Simulation summary

We ran HSE on the magnesium mercury zinc sulfide Mg2HgZnS4 in R3m and found that its computed Eg (direct) is 2.111 eV.
We ran r²SCAN on Al5P2AsSb2 in R3m (ε_biax = -1% in the (0001) plane) and found that its computed Eg (direct) is 0.963 eV.